{"formula": "orthorhombic AlLa₂Si₂", "sg": "Immm", "xc": "PBEsol", "mean atomic volume [Å³/atom]": 22.7}
{"formula": "rhombohedral Li₂CsSb", "sg": "R-3m", "xc": "PBEsol", "C13 [GPa]": 1.27, "C33 [GPa]": 30.23, "C44 [GPa]": 4.89, "Poisson's ratio (Voigt–Reuss–Hill average)": 0.213, "aggregate compressional wave velocity VP [km/s]": 3.067, "S-wave velocity of the polycrystalline material [km/s]": 1.851}